{"formula": "MgPtNbO6", "sg": "P42nm", "xc": "r2SCAN", "platinum 5d occupation number per atom": 7.3, "occupied Pt 5d band centre relative to E_F [eV]": -4.37, "niobium 4d occupation number per atom": 2.5, "occupied Nb 4d band centre relative to E_F [eV]": -4.24, "oxygen 2p occupation number per atom": 4.9, "occupied O 2p band centre relative to E_F [eV]": -3.17}